Computed values

compound, symmetry, functional, remark, Pt5Ga3–Pt5In3 mixing energy (Pbam endmembers as reference) [meV per atom]
Pt5In2Ga, Pbam, LDA, doubtful: it includes the strain energy of another functional's geometry, -4.033